At the PBE level, TiSi3O8 (P-6m2, no. 187) (ordered, space group P-6m2, 50% unlike pairs) (remark: doubtful: it includes the strain energy of another functional's geometry) shows a configurational energy relative to the ordered P3m1 structure containing 50% unlike pairs of 0.361 meV atom⁻¹.